Calculated properties

Calculations on the gas-phase reaction CH2CCHC(CH2)OH → CH2CCCCH2 + H2O with PBE0-D3(BJ) (remark: the same calculation in ωB97M-V missed its lab check on main-group barriers) yield an activation enthalpy at 298 K (one step) of 315.7 kJ/mol and an activation entropy at 298 K and 1 bar (one step) of 12 J/(mol K).
With r²SCAN+rVV10, we obtain for o-Hf0.5Zr0.5O2 (Pca2₁, polar) ((011) film at +1% biaxial strain, one quasi-random Hf16Zr16O64 cell) an effective coordination number of Hf of 6.7, a mean bond length of Hf of 2.139 Å, an effective coordination number of Zr of 6.7, a mean bond length of Zr of 2.151 Å, an effective coordination number of O of 3.4 and a mean bond length of O of 2.144 Å.
Calculations on the reaction PH3(g) → PH2* + H* (dissociative adsorption; PH2 goes to the Si atom and H to the C atom) at an atom of a step's edge and a top atom bonded to it (bare C and bare Si) on H-precovered 4H-SiC(0001) surface with bilayer steps, bare only where the reaction needs open sites (2.62 nm² cell) with rev-vdW-DF2//r²SCAN+rVV10 (remark: not checked against measurements) yield an adsorption energy before reaction (negative if bound) of -0.96 eV and a reaction energy (from the separated reactants to the product) of -3.00 eV.
With PBEsol on r²SCAN+rVV10 geometries, we obtain for an unsupported 6-cation-layer HfO2 (101) slab cleaved from the tetragonal P42/nmc phase (indexed on a 3.6 × 3.6 × 5.2 Å cell, bare, doped with 1 Nb for Hf and 1 N for O per 45 Å² cell, dopants in the outermost cation layer) (remark: not checked against measurements; the doped film is only metastable) a solution energy (taking up monoclinic NbON and giving off monoclinic HfO2) of 0.274 eV per Nb and a change on doping in the vacuum-level step (face near the dopants minus far face) of -0.08 eV.
With harmonic transition-state theory on RPBE//rev-vdW-DF2, we obtain for the Cl-transfer step from adsorbed SiCl2CH3 to the Ru(0001) surface, SiCl2CH3* → SiClCH3* + Cl* a log10 of the forward rate constant in s⁻¹ (200 °C) of 11.1, a log10 of the forward rate constant in s⁻¹ (300 °C) of 11.3, a log10 of the forward rate constant in s⁻¹ (400 °C) of 11.5 and a log10 of the backward rate constant in s⁻¹ (300 °C, per site at unit coverages) of 5.0.
With r²SCAN-D4//ωB97X-D3(BJ), we obtain for the product complex of the gas-phase silylation Mo(CH2CHCH2)Cp(CO)2 + SiH4 → Mo(SiH3)Cp(CO)2 + CH3CHCH2 (singlet) (remark: not checked against measurements) an enthalpy at 298 K relative to the separated reactants of -12.2 kJ/mol.
With HSE06 on r²SCAN+rVV10 geometries, we obtain for (In, Ta) co-doped anatase TiO2 (1 In_Ti + 1 Ta_Ti in 8 f.u.) (lowest arrangement found, stress-free, space group P-42m) (remark: not checked against measurements; its symmetry isn't settled) a theoretical band gap of 3.60 eV.
Calculations on the gas-phase ion-pair formation e⁻ + LuMe3 → LuMe2⁺ + CH3⁻ + e⁻ with B2GP-PLYP-D3(BJ)//ωB97X-D3(BJ) (remark: not checked against measurements) yield a thermochemical threshold energy at 0 K of 8.72 eV.